According to hybrid DFT (HSE06), N-doped amorphous In-Ga-O (one N_O, In:Ga = 3:1) (at an O position whose bonds measured 1.84 and 1.98 Å to Ga and 2.24 and 2.43 Å to In before the defect was created) (remark: a learned potential made the glass; not checked against measurements, and a related check on crystals missed; a single hole may be bound too weakly; one site in one model) has a donor ionization energy (0/+) of 0.00 eV, an E<sub>c</sub> − ε(-/0) of 0.55 eV, an ε(0/+) − E<sub>v</sub> of 2.27 eV and an acceptor ionization energy (-/0) of 1.73 eV.

According to HSE06 (relaxed in HSE06), oxygen vacancy in amorphous In–Ga–Zn–O (In:Ga:Zn = 2:3:1) (site-averaged value) (remark: a learned potential made the glass; not checked against measurements; the RPA puts such levels lower in energy; some of its traps are shallow in r2SCAN, and may ionise in a larger cell) has an E<sub>c</sub> − ε(0/2+) of 0.01 eV, a thermodynamic transition level ε(+2/0) measured downwards from the CBM, after any downhill hop in each charge state of -0.14 eV and an ε(+2/0) below the CBM, with both charge states at the same site of 0.13 eV.

At the DD-PBE0 level, H_O (one H on an O site) in amorphous In-Ga-Zn oxide with In:Ga:Zn = 3:2:1 (site-averaged value) (remark: a learned potential made the glass; not checked against measurements; leaves out sites that trap nothing, so probably too deep for the whole film; some of its traps are shallow in r2SCAN, and may ionise in a larger cell) shows an E<sub>c</sub> − ε(-/+) of -0.39 eV and a thermodynamic transition level ε(+1/-1) measured downwards from the CBM, after any downhill hop in each charge state of -0.46 eV.

According to DFT (r2SCAN), F on O's site in amorphous In-Ga oxide (In:Ga = 1:1) (at an O site originally bonded to Ga at 1.84 Å, Ga at 1.84 Å, In at 2.18 Å) (remark: a learned potential made the glass; not checked against measurements; one site in one model; in a larger cell the conduction band may take its electrons) has an E<sub>c</sub> − ε(-/+) of -0.81 eV.